Simulation summary

compound, symmetry, functional, result
tetragonal Ag16Be8SnSi7Te32, I-4, HSEsol, calculated SOC-corrected band gap 1.35 eV; density 5.88 g/cc; E_compound − E_competing phases -1 meV per atom
tetragonal Ga16Ge8OS7, I-4, r2SCANh, calculated SOC-corrected band gap 1.10 eV; density 4.73 g/cc; E_compound − E_competing phases 61 meV per atom
Tl24CaZn7Cl40, I-4m2, HSEsol, calculated SOC-corrected band gap 3.64 eV; density 5.69 g/cc; E_compound − E_competing phases 14 meV per atom
triclinic Ag8Ge4TeSe4S7, P1, r2SCANh, calculated SOC-corrected band gap 1.29 eV; density 5.22 g/cc; E_compound − E_competing phases 21 meV per atom
rhombohedral Sc16W15N48Te, R3, r2SCANh, calculated SOC-corrected band gap 2.35 eV; density 7.71 g/cc; E_compound − E_competing phases 106 meV per atom
monoclinic Ba8ZrW16O51(TeO3)7, Cm, HSE, calculated SOC-corrected band gap 4.05 eV
tetragonal Li8Mg48Sc7GaO64, I4/mmm, HSE, calculated SOC-corrected band gap 6.09 eV
monoclinic GaB15As8P8, C2, r2SCANh, calculated SOC-corrected band gap 1.58 eV; density 4.29 g/cc; E_compound − E_competing phases 78 meV per atom
triclinic TiBe8Sn7As12P4, P1, r2SCANh, calculated SOC-corrected band gap 1.26 eV; density 4.81 g/cc; E_compound − E_competing phases 61 meV per atom
monoclinic Cd16Zn7BeSe16S8, Pm, HSEsol, calculated SOC-corrected band gap 1.91 eV; density 5.36 g/cc; E_compound − E_competing phases 30 meV per atom
tetragonal YIn23Al8P32, P-42m, r2SCANh, calculated SOC-corrected band gap 2.23 eV; density 4.20 g/cc; E_compound − E_competing phases 37 meV per atom
tetragonal Ca16HfGe15N32, I-4, r2SCANh, calculated SOC-corrected band gap 4.09 eV; density 4.61 g/cc; E_compound − E_competing phases 31 meV per atom
Sr7CaMn4Ge8O4S24, Cm, HSE, calculated SOC-corrected band gap 3.45 eV
monoclinic Ba5SnTa36O96, C2, HSE, calculated SOC-corrected band gap 3.27 eV
monoclinic K16TiSi7Se8S16, Cm, HSE, calculated SOC-corrected band gap 2.95 eV
tetragonal Mg11Cd4SnTe16, I-42m, HSEsol, calculated SOC-corrected band gap 1.49 eV; density 4.39 g/cc; E_compound − E_competing phases 35 meV per atom